DFT results

With DFT (PBEsol), we obtain for tetragonal intermetallic V3W (P4/mmm) a phonon-limited resistivity at 300 K of 15 μΩ cm.

Calculations on tetragonal intermetallic MgLaPd2Al (I-4m2) with DFT (PBEsol) yield a phonon-limited resistivity at 300 K of 22 μΩ cm.

Calculations on cubic intermetallic Sc2RuCo (Fm-3m) with DFT (PBEsol) yield a phonon-limited resistivity at 300 K of 5 μΩ cm.

Calculations on tetragonal intermetallic YPdAl5 (P4/mmm) (at the lattice parameters of YNiAl5) with DFT (PBEsol) yield a phonon-limited resistivity at 300 K of 10 μΩ cm.

Calculations on tetragonal intermetallic Mg2NbRh4In (P4/mmm) with DFT (PBEsol) yield a phonon-limited resistivity at 300 K of 13 μΩ cm.

Calculations on hexagonal intermetallic BaZn2Al3 (P6/mmm) with DFT (PBEsol) yield a phonon-limited resistivity at 300 K of 14 μΩ cm.

With r2SCAN meta-GGA, we obtain for Nb3Pd (Cmmm) a phonon-limited resistivity at 300 K of 19 μΩ cm.

Calculations on orthorhombic intermetallic TiAl5 (Amm2) with DFT (PBEsol) yield a phonon-limited resistivity at 300 K of 17 μΩ cm.

Calculations on orthorhombic intermetallic Ti2CuAl3 (Cmmm) (at the lattice parameters of Ti2PtAl3) with DFT (PBEsol) yield a phonon-limited resistivity at 300 K of 21 μΩ cm.

Calculations on tetragonal ZnNi2AuN (zinc nickel gold nitride) (P4/mmm) with DFT (PBEsol) yield a phonon-limited resistivity at 300 K of 47 μΩ cm.

Calculations on hexagonal intermetallic SrCu2Al3 (P6/mmm) with r2SCAN meta-GGA yield a phonon-limited resistivity at 300 K of 10 μΩ cm.

Calculations on monoclinic NbTiMo2Si4 (niobium titanium molybdenum silicide) (Pm) with DFT (PBEsol) yield a phonon-limited resistivity at 300 K of 78 μΩ cm.